Calculated properties

According to r2SCAN, the (001) surface of rock-salt InN (Fm-3m) (14.0 Å film) has a density of states within about 0.2 eV of the Fermi level of 0.110 states/eV per atom.
According to PBE, a (100)-oriented surface of titanium orthosilicate (TiSiO4) (Cmmm, No. 65) (film 15.6 angstroms in thickness) has a calculated band gap of 1.0 eV.
At the LDA level, CoNi2PdSi8 (cobalt nickel palladium silicide) (Pmm2, No. 25) (remark: doubtful: it includes the strain energy of another functional's geometry) shows an energy of mixing from CoNi3Si8 and CoPd3Si8 in the Pmmm structure of 12.53 meV/atom.
At the HSE06@PBE level, a (11-20)-oriented surface of MgIn2HfO6 (magnesium indium hafnium oxide) (P-3m1, No. 164) (film 3.5 angstroms in thickness) shows a calculated smallest direct gap of 3.589 eV.
According to PBE, a neutral Co vacancy in O3-NaCoO2 (R-3m) (28-atom cell) has a net spin moment of the cell of 2.997 μB and a largest spin moment on one atom of 0.355 μB.
At the PBE level, a neutral Mg vacancy (site 6 of 6) in Mg2SSe (Cm) (36-atom cell, from the pure elements) (remark: doubtful: it includes the strain energy of another functional's geometry) shows a formation energy of 5.0 eV.
At the r2SCAN level, Ni5Pd3Ag2Cu2In4 (Cm, No. 8) shows a density of states within about 0.4 eV of the Fermi level of 0.525 states/eV per atom and an energy of mixing from Ni4AgCuIn2 and Pd4AgCuIn2 in the Pm structure of 15.25 meV/atom.
At the SevenNet-l3i5 (machine-learned potential) level, the (110) rock salt lithium chloride surface (Fm-3m, No. 225) (film 5.4 angstroms in thickness) shows a surface energy of 0.4 J/m².
In experiments on bulk Bi2Te3 (R-3m), the smallest direct gap is 0.18 eV. At the HSE06@PBE level, a two-dimensional crystal of tellurobismuthite (dibismuth tritelluride) (1 ML) shows a calculated smallest direct gap of 1.672 eV.
At the PBE level, the (110) intermetallic PtPdAuIn surface (Pmm2, No. 25) (film 4.8 angstroms in thickness) shows a density of states within about 0.2 eV of the Fermi level of 0.367 states/eV per atom.
According to LDA, a neutral V_Zn center (site 3 of 4) in MgCdZn4O6 (magnesium cadmium zinc oxide) (P3m1, No. 156) (36-atom supercell, referenced to the pure elements) has a formation energy of 5.8 eV.
According to PBE, Te substituting for Sb in Al2PSb (P-4m2) (1 in 8) (remark: doubtful) has a substitution energy of 0.2 eV.
At the PBEsol level, Sc4InN5 (Immm) shows a bulk modulus of 209 GPa.
Measurements on bulk ZnO (wurtzite, P63mc) find a band gap of 3.37 eV. According to PBE, the (10-10) wurtzite zinc monoxide surface (film 5.6 angstroms in thickness) has a calculated band gap of 1.3 eV.
According to revTPSS, a two-dimensional crystal of W2MoTe2S2Se2 has a calculated band gap of 1.5 eV.
Experimentally, bulk AgInS2 (chalcopyrite, I-42d) has a band gap of 1.9 eV. At the PBE level, the (110) chalcopyrite silver indium disulfide surface (I-42d, No. 122) (film 8.4 angstroms in thickness) shows a calculated band gap of 1.2 eV.